Cd4SeTe3 [P3m1, #156]
functional: r2SCAN
elastic stiffness coefficient c33: 71.71 GPa
elastic stiffness coefficient c44: 11.81 GPa
ν (Hill average): 0.352
longitudinal wave velocity of the polycrystalline aggregate: 3.292 km/s
polycrystalline shear wave velocity: 1.574 km/s
ΘD (elastic): 163.1 K

ScGaNb2O8 [P-1, #2]
functional: r²SCAN0
calculated min. direct gap: 6.003 eV

CrSb2Se6 [R3]
functional: rev-vdW-DF2
formation enthalpy: -0.2 eV per atom

MnNiSn4 [P4/mmm]
functional: SCAN
remark: not the ground state
density of states within about 0.2 eV of the Fermi energy: 0.400 states/eV per atom
degree of spin polarisation around EF: 4.71 %
maximum site-projected spin moment: 3.735 μ_B

Y3SbO6 [R-3, #148]
functional: MACE-MPA-0 (machine-learned potential)
B0: 124 GPa

La2Cu2AlInGa4 [Pmm2, #25]
functional: HSE06
average volume per atom: 20 Å³ per atom

zinc blende MoN
functional: WC
remark: doubtful: it includes the strain energy of another functional's geometry
energy per atom referenced to the P63/mmc structure: 387.4 meV atom⁻¹

RaCrS2 [P4/nmm, #129], spins ferromagnetic
functional: SCAN
net spin moment: 1.0 μB per atom

LiAlO2 [P63/mmc, #194], at 4 GPa
functional: LDA (VWN)
calculated min. direct gap: 4.090 eV

HfTa3C2 [C2/m, #12]
functional: PBEsol
density of states within about 0.4 eV of the Fermi energy: 0.512 states/eV per atom

VPdSi [Pnma]
functional: PBEsol
minimum optical phonon frequency ω_min at the Γ point (imaginary modes negative): 104.6 1/cm

Pd5AgSe [P4/mmm, #123]
functional: HISS
density of states within about 0.2 eV of the Fermi energy: 0.332 states/eV per atom

La6Co2Pd [P-31m]
functional: r2SCAN
D_calc: 5.900 g/cc
average nearest-neighbor distance: 2.778 Å
lattice parameter along the a axis: 7.135 Å
lattice constant c: 6.752 Å
average distance from the Pd site to its 6 nearest neighbors: 2.937 Å

Al4C2SSe [I-4, #82]
functional: PBEsol
minimum optical phonon frequency ω_min at the Γ point (imaginary modes negative): 156.7 1/cm

PbMg2SeTe2 [Cm]
functional: PBEsol
formation enthalpy: -0.7 eV per atom

Ta2N [P-31m], -2.4% uniaxial strain along [1-100]
functional: r2SCAN
remark: doubtful
ΔE vs. the undeformed cell: 8.603 meV atom⁻¹

Cu4Pd3Sn3 [P3m1, #156]
functional: MACE-MPA-0 (machine-learned potential)
elastic stiffness coefficient c11: 78.67 GPa
elastic stiffness coefficient c12: 92.95 GPa
elastic stiffness coefficient c13: 64.12 GPa
elastic stiffness coefficient c33: 110.8 GPa
elastic stiffness coefficient c44: 17.33 GPa

Fe3Cu [Pmm2, #25]
functional: BEEF-vdW
net spin moment: 1.8 μB per atom

CaTcF6 [R-3, #148], -3% biaxial strain in the (0001) plane
functional: PET-MAD-S 1.6 (machine-learned potential)
remark: doubtful: the cell's symmetry or starting geometry may have kept it from a lower structure
ΔE vs. the undeformed cell: 3.598 meV atom⁻¹
average in-plane normal stress (+ tensile, − compressive): -1.045 GPa

K3Ag2AuAs2 [C2/m]
functional: HSEsol
calculated band-gap energy: 1.5 eV

MgTaIr2 [Fm-3m, #225]
functional: PBEsol
average volume per atom: 15 Å³ per atom

CO2 [R-3c], at 4 GPa
functional: HSE06+D3
calculated min. direct gap: 8.821 eV

Zr2IrNi3Si4 [P-4m2]
functional: r2SCAN
formation enthalpy: -0.9 eV per atom

FrKMnF5 [Pmmm], +5.4% shear strain between [001] and [100]
functional: HSE06
average nearest-neighbor distance: 2.177 Å
d_min(Fr–first shell): 3.113 Å
longest Fr bond length in the first coordination shell: 3.347 Å